At the SCAN+rVV10 level, Ta substituting for Ag (site 1 of 2) in Ag3PS4 (Pmn21) (1 in 12) (remark: doubtful: it includes the strain energy of another functional's geometry) shows a substitution energy of 0.68 eV.
According to PET-OMAD-S (machine-learned potential), Nb incorporated on the Sc sublattice (Nb_Sc) in tetragonal Cu2PdSc2 (P4/mbm) (sublattice concentration 1/12) has a substitution energy of 1.14 eV.
At the r2SCAN meta-GGA level, F substituting for O in IrO2 (Pa-3) (1 in 16) shows a substitution energy of -0.09 eV.
According to MACE-MPA-0 (machine-learned potential), Tl substituting for Ga (site 1 of 2) in InGa3Al2As6 (C2) (1 in 12) has a substitution energy of 1.08 eV.